| Formula | Space group | Case | Method | Inserted O per f.u. |
|---|---|---|---|---|
| monoclinic C3 Hf4 | C2/m | element: O | the filling of voids (a learned potential's choice of filling) | 1 |